Computed values

amorphous-state AlOF, reaction Al(C2H5)3* → Al vacancy + Al(C2H5)3(g) at a top Al atom (originally bonded to 4 F and 2 O), rebuilt surface, 1.39 nm² simulation cell by RPBE//r2SCAN+rVV10 (remark: not checked against measurements; a state may be metastable; one site of one small amorphous model) → ΔE_des of the etch product 0.07 eV
β-ZrF4 (-111) surface, reaction ZrCl3* + F* → Zr vacancy + ZrFCl3(g) at a top Zr atom (originally bonded to 6 F), 1.80 nm² supercell by rev-vdW-DF2//r2SCAN+rVV10 (remark: not checked against measurements; a state may be metastable) → ΔE_des of the etch product 1.42 eV
ScF3(100) at its fivefold site, reaction Sc(py)2* + 3 F* → Sc vacancy + ScF3(py)2(g) (py = pyridine) at a top Sc atom (originally bonded to 5 F), 1.62 nm² cell by ωB97M-V//r2SCAN+rVV10 (remark: not checked against measurements; a state may be metastable; the vacancy's form may be peculiar to r2SCAN+rVV10) → ΔE_des of the etch product 5.10 eV
LaF3 (0001), reaction La(OCH3)2* + F* → La vacancy + LaF(OCH3)2(g) at a top La atom (originally bonded to 9 F), 1.33 nm² supercell by ωB97M-V//r2SCAN+rVV10 (remark: not checked against measurements) → ΔE_des of the etch product 6.76 eV
ZnF2(110), reaction Zn(Me2amd)2* → Zn vacancy + Zn(Me2amd)2(g) (Me2amd = N,N'-dimethylacetamidinate) at a top Zn atom (originally bonded to 5 F), 1.65 nm² cell by r2SCAN+rVV10 (remark: not checked against measurements; a state may be metastable) → ΔE_des of the etch product 4.08 eV
bare bixbyite In2O3(111), reaction In(CH3COO)3* + 3 H* (on O) → In vacancy holding 3 H + In(CH3COO)3(g) at a top In atom (originally bonded to 5 O), 1.78 nm² cell by rev-vdW-DF2//r2SCAN+rVV10 (remark: not checked against measurements; a state may be metastable) → ΔE_des of the etch product 3.12 eV
non-crystalline Al2O3 with 7.2 F atoms per square nanometre, reaction AlCl2* + F* → Al vacancy + AlFCl2(g) at a top Al atom (originally bonded to 2 O and 2 F), 1.11 nm² supercell by rev-vdW-DF2//r2SCAN+rVV10 (remark: not checked against measurements; a state may be metastable; one patch of a glass that a learned potential made; the surface is metastable, as it has a lower form) → ΔE_des of the etch product 2.67 eV
YF3 (010), reaction Y(HCOO)* + 2 F* → Y vacancy + YF2(HCOO)(g) at a top Y atom (originally bonded to 8 F), 1.66 nm² supercell by ωB97M-V//r2SCAN+rVV10 (remark: not checked against measurements) → ΔE_des of the etch product 6.41 eV
fluorinated bixbyite Y2O3(111), with 3.1 F per nm², reaction Y* + 3 F* → Y vacancy + YF3(g) at a top Y atom (originally bonded to 3 O and 3 F), 1.94 nm² cell by r2SCAN+rVV10 (remark: not checked against measurements) → ΔE_des of the etch product 8.74 eV
HfF4 (100), reaction Hf(NMe2)4* → Hf vacancy + Hf(NMe2)4(g) at a top Hf atom (originally bonded to 6 F), 1.52 nm² supercell by rev-vdW-DF2//r2SCAN+rVV10 (remark: not checked against measurements) → ΔE_des of the etch product 2.89 eV
chlorinated monoclinic HfO2(-111) surface at a Cl coverage of 9.2 nm⁻², reaction Hf(Me2amd)3* + Cl* → Hf vacancy + HfCl(Me2amd)3(g) (Me2amd = N,N'-dimethylacetamidinate) at a top Hf atom (originally bonded to 4 O and 3 Cl), 1.31 nm² supercell by ωB97M-V//r2SCAN+rVV10 (remark: not checked against measurements; includes the strain of a crowded layer; may include a rearrangement of the surface) → ΔE_des of the etch product 2.31 eV
clean β-Ga2O3(010), reaction GaCl3(CO)* + 3 H* (on O) → Ga vacancy holding 3 H + GaCl3(CO)(g) at a top Ga atom (originally bonded to 3 O), 1.37 nm² supercell by ωB97M-V//r2SCAN+rVV10 (remark: not checked against measurements; a state may be metastable; the surface is metastable, as it has a lower form) → ΔE_des of the etch product 2.59 eV